Computed values

GaW₅Ta₆ [Immm] by r²SCAN → perceptual lightness L* 79, a* coordinate in CIELAB color space 1, CIELAB b* 4, CIELAB chroma C* 5
Zr3Co2PtAl3 [P-62m] by r²SCAN → perceptual lightness L* 81, a* coordinate in CIELAB color space -2, CIELAB b* 3, CIELAB chroma C* 4
Heusler GaTiNi₂ [Fm3̄m] by r²SCAN → perceptual lightness L* 76, a* coordinate in CIELAB color space -2, CIELAB b* 5, CIELAB chroma C* 5
Al₄CuIr₃Y₂ [P4̄m2] by r²SCAN → perceptual lightness L* 78, a* coordinate in CIELAB color space 6, CIELAB b* 1, CIELAB chroma C* 6
SnY₂Te [P4/mmm] by r2SCAN+rVV10 → perceptual lightness L* 67, a* coordinate in CIELAB color space 0.00, CIELAB b* 0.00, CIELAB chroma C* 0.00
Ag₃Mg₅ [I4/mmm] by r²SCAN → perceptual lightness L* 92, a* coordinate in CIELAB color space -2, CIELAB b* 1, CIELAB chroma C* 2
Zr3Pt2CuAl3 [P-62m] by r²SCAN → perceptual lightness L* 81, a* coordinate in CIELAB color space 1, CIELAB b* 2, CIELAB chroma C* 2
Eu2NiH6 [I4/mmm] by r²SCAN → perceptual lightness L* 45, a* coordinate in CIELAB color space -3, CIELAB b* -7, CIELAB chroma C* 8
MoW [Cmmm] by r²SCAN → perceptual lightness L* 81, a* coordinate in CIELAB color space 0.00, CIELAB b* 2, CIELAB chroma C* 2
Ir₂Mg₄La [P4₂/mnm] by r²SCAN → perceptual lightness L* 81, a* coordinate in CIELAB color space 1, CIELAB b* 3, CIELAB chroma C* 3
PtGaAl4 [I41/amd] by r²SCAN → perceptual lightness L* 75, a* coordinate in CIELAB color space 0.00, CIELAB b* -10, CIELAB chroma C* 10
Cd₃Gd [P6₃/mmc] by r²SCAN → perceptual lightness L* 81, a* coordinate in CIELAB color space -2, CIELAB b* 6, CIELAB chroma C* 7